{"formula": "amorphous SiO2 slab terminated with OH at an areal density of 4.1 nm⁻²", "case": "etch step (*O)2SiF2 + PF5(g) → (*O)SiF3 + *OPF4 (PF5 breaking the Si-O back bond; once the site has reacted with 1 HF), Si center, neighbors before reaction F (1.57 Å), F (1.58 Å), O (1.59 Å) and O (1.61 Å), scission of the 1.59 Å bond, 1.45 nm² cell", "xc": "r²SCAN+rVV10", "remark": "one patch of a glass that a learned potential made; one site of one small amorphous model; the surface is metastable, as it has a lower form", "Si-F distance at the transition state (a bond that the reaction forms) [Å]": 1.80, "O-P distance at the transition state (a bond that the reaction forms) [Å]": 1.76, "F-P distance at the transition state (a bond that the reaction breaks) [Å]": 1.82, "Si-O distance at the transition state (a bond that the reaction breaks) [Å]": 1.89}